Formula	Symmetry	Theory	Remark	Result
Mg2Pd2Si	C2/c	r²SCAN	-	volume 17 Å³/atom
wurtzite CdS	-	HSE	-	complexity factor of the electrons in HSE06 1; electron mass in HSE06, in the lightest direction 0.17 mₑ; electron mass in HSE06, in the heaviest direction 0.19 mₑ; least vertical distance from the electrons' band to the next, near its edge, in HSE06 1.55 eV; assured complexity factor of the electrons in HSE06 1; assured density-of-states mass of the electrons in HSE06 0.18 mₑ
hexagonal Zr(10-10) on hexagonal GaN(10-10)	-	r²SCAN+rVV10 with HSE06 band edges	this method failed a lab check: a barrier's change between two metals on one substrate	electron barrier 1.16 eV; hole barrier 2.04 eV
cubic CdF2(110) grown on rhombohedral Y6WO12(10-11), lattice match 2	-	r²SCAN+rVV10	-	work of separation 1.95 J/m²; shortest distance across 2.15 Å; interface dipole 0.644 eV
P42/mnm TiO2(100) on Pnma SnSe(100)	-	r²SCAN+rVV10 with HSE06 band edges	-	valence offset (film less substrate) -3.11 eV; conduction offset (film less substrate) -0.713 eV
hexagonal Ti(0001) on cubic K2O(111)	-	r²SCAN+rVV10 with HSE06 band edges	this method failed a lab check: a barrier's change between two metals on one substrate	electron barrier 2.56 eV; hole barrier 0.652 eV
P-3m1 SiTe2(10-10) on F-43m GaP(111)A, fit 3	-	r²SCAN+rVV10	this method failed a lab check: work of separation	work of separation 1.14 J/m²
cubic Mo(100) grown on cubic NdSb(100)	-	r²SCAN+rVV10	-	work of separation 3.42 J/m²; shortest distance across 2.91 Å; contact potential -0.0996 eV
trigonal GeO2(10-10) on orthorhombic PbZrO3(011)	-	r²SCAN+rVV10 with HSE06 band edges	-	valence offset (film less substrate) -1.84 eV; conduction offset (film less substrate) 0.0591 eV
Ga0.125In0.875As–In0.25Al0.75As0.5Sb0.5 heterointerface on In0.375Al0.625As(001)	-	HSE06 + SOC	-	electron barrier from the first layer into the second 1.03 eV; hole barrier from the first layer into the second -0.0819 eV; calculated first layer's gap 0.376 eV; calculated second layer's gap 1.32 eV
cubic RbCaF3(110) on trigonal B2O3(01-11), lattice match 3	-	r²SCAN+rVV10 with HSE06 band edges	-	valence offset (film less substrate) -1.77 eV; conduction offset (film less substrate) -1.57 eV
Mg on ZnS(001)	-	r²SCAN	-	interface energy -1.87 J/m²
monolayer CdI2 stacked on monolayer BiTeBr	-	HSE06 with r²SCAN's spin-orbit shift	-	calculated lower sheet's gap 1.41 eV; calculated upper sheet's gap 3.12 eV
cubic ZnGa2O4(110) on cubic BeTe(110)	-	r²SCAN+rVV10 with HSE06 band edges	-	valence offset (film less substrate) -3.39 eV; conduction offset (film less substrate) -1.35 eV
hexagonal LaZn5(0001) on cubic InSb(111)A	-	r²SCAN+rVV10 with HSE06 band edges	this method failed a lab check: a barrier's change between two metals on one substrate	electron barrier 0.105 eV; hole barrier -0.0158 eV
PtSTe on MoSSe	-	HSE06 with r²SCAN's spin-orbit shift	-	calculated lower sheet's gap 1.94 eV; calculated upper sheet's gap 1.23 eV